Compound	Space group	Theory	Result
CaAl2	No. 194	DFT (r2SCAN)	plasma frequency 2.52 eV; rms Fermi velocity 6.26 ×10⁵ m/s; resistivity times mean free path 50.7 ×10⁻¹⁶ Ω m²; lowest plasma frequency 1.83 eV; highest plasma frequency 2.80 eV; resistivity times mean free path along best axis 42.3 ×10⁻¹⁶ Ω m²
YScMg4	No. 71	DFT (r2SCAN)	plasma frequency 2.95 eV; rms Fermi velocity 3.26 ×10⁵ m/s; resistivity times mean free path 21.1 ×10⁻¹⁶ Ω m²; lowest plasma frequency 2.57 eV; highest plasma frequency 3.41 eV; resistivity times mean free path along best axis 16.8 ×10⁻¹⁶ Ω m²
ZrIr5Al4	No. 123	DFT (r2SCAN)	plasma frequency 5.12 eV; rms Fermi velocity 8.21 ×10⁵ m/s; resistivity times mean free path 17.3 ×10⁻¹⁶ Ω m²; lowest plasma frequency 4.73 eV; highest plasma frequency 5.30 eV; resistivity times mean free path along best axis 16.1 ×10⁻¹⁶ Ω m²
CoPd2Pt	No. 99	DFT (r2SCAN)	plasma frequency 6.67 eV; rms Fermi velocity 5.27 ×10⁵ m/s; resistivity times mean free path 6.73 ×10⁻¹⁶ Ω m²; lowest plasma frequency 5.32 eV; highest plasma frequency 7.25 eV; resistivity times mean free path along best axis 5.57 ×10⁻¹⁶ Ω m²
Mg3Au2Al	No. 72	DFT (r2SCAN)	plasma frequency 5.24 eV; rms Fermi velocity 7.85 ×10⁵ m/s; resistivity times mean free path 15.1 ×10⁻¹⁶ Ω m²; lowest plasma frequency 5.02 eV; highest plasma frequency 5.48 eV; resistivity times mean free path along best axis 13.7 ×10⁻¹⁶ Ω m²
Th2CoNi	No. 11	DFT (r2SCAN)	plasma frequency 4.75 eV; rms Fermi velocity 5.44 ×10⁵ m/s; resistivity times mean free path 12.4 ×10⁻¹⁶ Ω m²; lowest plasma frequency 3.86 eV; highest plasma frequency 5.45 eV; resistivity times mean free path along best axis 9.47 ×10⁻¹⁶ Ω m²
Sr2PdPt	P4/mmm	DFT (r2SCAN)	plasma frequency 2.90 eV; rms Fermi velocity 5.69 ×10⁵ m/s; resistivity times mean free path 38.0 ×10⁻¹⁶ Ω m²; lowest plasma frequency 2.64 eV; highest plasma frequency 3.36 eV; resistivity times mean free path along best axis 34.6 ×10⁻¹⁶ Ω m²
Ca4Pd2PtAg	No. 166	DFT (r2SCAN)	plasma frequency 4.54 eV; rms Fermi velocity 8.75 ×10⁵ m/s; resistivity times mean free path 21.7 ×10⁻¹⁶ Ω m²; lowest plasma frequency 4.49 eV; highest plasma frequency 4.56 eV; resistivity times mean free path along best axis 21.6 ×10⁻¹⁶ Ω m²
Ca3Pd4Sn4	I-43m	DFT (r2SCAN)	plasma frequency 3.41 eV; rms Fermi velocity 4.60 ×10⁵ m/s; resistivity times mean free path 20.8 ×10⁻¹⁶ Ω m²
Sc2RhGe3	No. 8	DFT (r2SCAN)	plasma frequency 3.29 eV; rms Fermi velocity 3.75 ×10⁵ m/s; resistivity times mean free path 18.5 ×10⁻¹⁶ Ω m²; lowest plasma frequency 2.86 eV; highest plasma frequency 3.74 eV; resistivity times mean free path along best axis 15.1 ×10⁻¹⁶ Ω m²
YbHfP2	No. 166	DFT (r2SCAN)	plasma frequency 2.16 eV; rms Fermi velocity 3.15 ×10⁵ m/s; resistivity times mean free path 35.0 ×10⁻¹⁶ Ω m²; lowest plasma frequency 2.13 eV; highest plasma frequency 2.23 eV; resistivity times mean free path along best axis 33.5 ×10⁻¹⁶ Ω m²
VW2	No. 69	DFT (r2SCAN)	plasma frequency 6.71 eV; rms Fermi velocity 6.90 ×10⁵ m/s; resistivity times mean free path 8.54 ×10⁻¹⁶ Ω m²; lowest plasma frequency 6.40 eV; highest plasma frequency 6.94 eV; resistivity times mean free path along best axis 8.10 ×10⁻¹⁶ Ω m²